| Crystal | System | Method | Ir-C bond length in the transition state (breaking bond) [angstrom] | ν‡ (magnitude of the imaginary frequency, fixed slab) [cm^-1] | Bader charge on the adsorbate in the transition state (net) [e] | Zero-point energy correction to the forward activation energy [eV] |
|---|---|---|---|---|---|---|
| reaction Ir(CH2CHCHCH2)(Cp)* → Ir(CH2CHCHCH2)* + (Cp)* on Ir(211) precovered with 7.7 NH per nm² | 1.82 nm² cell | rev-vdW-DF2 | 2.38 | 13 | -0.53 | -0.10 |